| crystal | case | method | remark | result |
|---|---|---|---|---|
| substrate-free Hf₀.₅Zr₀.₅O₂ film with a thickness of 6 cation layers, cut parallel to the (001) plane of the polar Pca21 crystal | polar axis c, Hf and Zr in alternate planes, with 1 × (O replaced by N on the positive face and O replaced by F on the negative face) per 26 Å² cell | HSE06 on r²SCAN+rVV10 geometries | this method missed its lab check; the k-mesh can miss a band edge | ionisation energy from the bulk band edge (polarisation's positive face) 8.91 eV; ionisation energy from the bulk band edge (polarisation's negative face) 8.35 eV |
| substrate-free ZrO₂ film with a thickness of 6 cation layers, cut parallel to the (001) plane of the polar Pca21 crystal | polar axis c, with 1 × (OH⁻ added on the positive face and H⁺ added on the negative face) per 27 Å² cell | one-shot HSE06 on r²SCAN+rVV10 orbitals and geometries | not checked against measurements; sensitive to the arrangement of H; the k-mesh can miss a band edge | ionisation energy E_I on the P+ side 7.20 eV; E_vac − E_VBM at the negative polar surface 7.23 eV; electron affinity (positive polarization face) 2.31 eV; electron affinity χ of the negatively poled surface 2.34 eV; computed band gap (counting any surface states) 4.89 eV |
| substrate-free HfO₂ film with a thickness of 8 cation layers, cut parallel to the (011) plane of the polar Pca21 crystal | polar axis c, at -1.5% biaxial strain, with 1 × (OH⁻ added on the positive face and H⁺ added on the negative face) per 36 Å² cell | HSE06 on r²SCAN+rVV10 geometries | not checked against measurements; sensitive to the arrangement of H; the k-mesh can miss a band edge | ionisation energy E_I on the P+ side 7.61 eV; E_vac − E_VBM at the negative polar surface 6.49 eV; electron affinity (positive polarization face) 2.43 eV; electron affinity χ of the negatively poled surface 1.31 eV; computed band gap (counting any surface states) 5.18 eV |
| a free-standing (100) film of 6 cation layers cut from θ (C2/m) Al2O3 | indexed on a 11.8 × 2.9 × 5.6 Å cell, 2×1 cell, with 2 × (O replaced by NH) on each face per 33 Å² cell | r²SCAN+rVV10 | not checked against measurements; sensitive to the arrangement of H; the k-mesh can miss a band edge | average ionization potential of the two surfaces 5.67 eV; electron affinity averaged over both surfaces 0.88 eV; computed band gap (counting any surface states) 4.79 eV |
| M-phase (P21/c) ZrO₂ (1̄11) film with 6 layers of metal ions and vacuum on both sides | bare, doped with 2 Y for Zr and 1 O vacancy per 44 Å² cell, dopants in the second cation layer | one-shot HSE06 on r²SCAN+rVV10 orbitals and geometries | not checked against measurements; the k-mesh can miss a band edge | ionisation energy I for the face near the dopant sites 7.08 eV; ionization potential on the side away from the dopants 7.59 eV; electron affinity (EA) at the face closest to the dopants 1.90 eV; far-side electron affinity 2.41 eV; computed band gap (counting any surface states) 5.18 eV |
| wurtzite ZnO (101̄0) slab model (space group P63mc, 6 cation layers, no substrate) | 2×1 cell, with 2 H2O taken up on each face per 34 Å² cell | r²SCAN+rVV10 | not checked against measurements; sensitive to the arrangement of H; the k-mesh can miss a band edge | average ionization potential of the two surfaces 5.82 eV; electron affinity averaged over both surfaces 4.28 eV; computed band gap (counting any surface states) 1.54 eV |
| unsupported ultrathin film of rutile-phase SnO₂ (P42/mnm) consisting of 11 cation planes parallel to (001) | bare | one-shot HSE06 on r²SCAN+rVV10 orbitals and geometries | not checked against measurements; the k-mesh can miss a band edge | average ionization potential of the two surfaces 7.52 eV |
| free-standing (01-11) film of 2 cation layers cut from hexagonal (P-3m1) La2O3 | indexed on a 3.9 × 3.9 × 6.1 Å cell, bare | r²SCAN+rVV10 | not checked against measurements; the k-mesh can miss a band edge | average ionization potential of the two surfaces 4.99 eV; electron affinity averaged over both surfaces 1.35 eV; computed band gap (counting any surface states) 3.64 eV |